{"compound": "HgCrCl₂", "space_group": "#12", "method": "r²SCAN+U+rVV10", "Cr-site μ_spin magnitude (incl. SOC) [Bohr magnetons]": 3.28}
{"compound": "Ti8C4O3N", "space_group": "R-3m", "method": "DFT-r2SCAN", "remark": "metallic, and in good metals electrons carry most of the heat", "Pugh's ratio B/G": 1.52, "longitudinal wave speed cL [km/s]": 9.55, "transverse wave speed cT [km/s]": 5.65, "mean sound speed [km/s]": 6.26, "characteristic Debye temperature Θ [K]": 867, "κph,min [W m-1 K-1]": 2.5}
{"compound": "C₁₅H₁₇F₂NO₂", "space_group": "#4", "method": "r²SCAN+SOC", "SOC-induced valence-band spin splitting [meV]": 0.00, "spin-splitting energy ΔE (CB) [meV]": 0.00}
{"compound": "CaHgPb", "space_group": "P63/mmc", "method": "DFT-r2SCAN", "real part ε1 of the complex permittivity for 633 nm light": -9.2, "ε″(633 nm)": 28}